Si0.5Ge0.5(100)-(2×1), with one Cl on each dimer atom, etch step H(g) → H (on its neighbour Si), with the surface's Si-Si parted (the first reaction of H• near the Si-Si back bond of (*GeCl)(*Si)2SiCl), near the site: one Si atom starts bonded to Si at 2.36, Si at 2.36, Si at 2.39, Ge at 2.41 Å, 1.22 nm² cell / r²SCAN+rVV10 (remark: one random arrangement of the alloy) / zero-point correction to the adsorption energy before reaction: 0.03 eV / zero-point correction to the reaction energy (from the separated reactants to the product): 0.19 eV